PBEsol+DMFT gives NbIrCuAl [P4/nmm] a largest lasting moment of a d shell in the paramagnet of 0.119 μB, a largest instantaneous moment of a d shell of 1.732 μB and a mass enhancement of the quasiparticles of 1.061. MACE-MPA-0 (machine-learned potential) predicts that CdCuZn2O4 [P2/m] (remark: without LO-TO splitting) has a top optical phonon of 475 cm-1. r2SCAN predicts that TiGeO4 [Cm] has a hole mass (harmonic mean over directions) of 4.680 m_e. LDA+U predicts that Pb2MnWO6 [C2/m] (120° spin spiral) has a net moment of 0.00 μB/atom. PBEsol predicts that V3Cu [Cmmm] has a lowest optical phonon at the zone centre (negative if imaginary) of 94.92 cm⁻¹. WC gives NaLiTiF6 [P312] an energy of formation of -3.18 eV/atom. mBEEF gives GaAl4N2Sb3 [R3m] a density of states within about 0.2 eV of the Fermi level of 0.158 states/eV per atom. HSE06 predicts that a 2D sheet of VOCl (remark: doubtful: this k-mesh is coarse for a metal) has an electron affinity of 4.75 eV. PBEsol gives CaCu2Zn3O6 [P31m] an elastic constant C13 of 108.0 GPa, an elastic constant C33 of 193.4 GPa, an elastic constant C44 of 14.14 GPa, a largest spin moment on one atom of 0.578 μB, a Poisson's ratio (Hill average) of 0.424 and a longitudinal speed of sound in a polycrystal of 5.532 km/s. PBEsol predicts that Pb2Ge3O8 [C2/m] (remark: doubtful) has a hole mass (harmonic mean over directions) of 0.756 m_e. HSE06 predicts that Ta2Al3Ti2 [R-3m] has a calculated band gap of 0.00 eV. TM gives Cu2HfP2 [P-3m1] ((0001)-plane biaxial strain: -0.5%) a volume of 14.7 Å³/atom. HSE06 gives Mn3Fe2Pd2 [R3m] (in the Mn3Fe2Co2 lattice) a density of states within about 0.2 eV of the Fermi level of 0.941 states/eV per atom. r2SCAN+D3(BJ)-ATM gives ZrSnSSe3 [Cm] (+1.6% biaxial strain in the (100) plane) a density of states within about 0.2 eV of the Fermi level of 0.141 states/eV per atom, an energy relative to the unstrained cell of 4.507 meV/atom and a mean in-plane stress, positive in tension of 1.743 GPa. rVV10 gives AsS [C2/m] a lattice constant a of 12.91 Å, a lattice constant b of 3.460 Å, a lattice constant c of 4.381 Å, a density of 3.660 g/cm³, a mean distance to the nearest neighbour of 2.338 Å and a β of the conventional cell of 96.97 °. As measured, AsS (realgar, P21/c) has a density of 3.56 g/cm³ (298 K). r2SCAN gives RbRuS2 [C2/c] (at 1.5 GPa) a lattice constant a of 7.031 Å, a lattice constant b of 11.23 Å, a lattice constant c of 5.449 Å, a density of 4.202 g/cm³ and a mean distance to the nearest neighbour of 2.514 Å. r2SCAN predicts that ordered Mg0.25Cd0.25Zn0.25Hg0.25S [Pmm2] has a mean electron mass of 0.18 m_e. SevenNet-l3i5 (machine-learned potential) predicts that Fe6InSi [R-3m] has a lowest optical phonon at the zone centre (negative if imaginary) of 79.51 cm⁻¹. PBEsol gives ordered Zn0.75Cd0.25GeAs1.5Sb0.5 [P1] an energy of formation of -0.05 eV/atom. PBEsol gives Li2InMnSe4 [P2/m] a net moment of 0.49 μB/atom. LDA predicts that HfZr2Pt4Ge4 [Immm] has a calculated band gap of 0.00 eV. r2SCAN predicts that Zr2Ti3Si4 [P21/c] has a volume of 16.2 Å³/atom. HSE06 predicts that Sc6IrCo5 [Cmmm] (+4.5% uniaxial strain along [001], other dimensions held) has a calculated band gap of 0.00 eV. MACE-MPA-0 (machine-learned potential) gives Nb3Cr2Mo4 [P-3m1] a lowest optical phonon at the zone centre (negative if imaginary) of 124.2 cm⁻¹.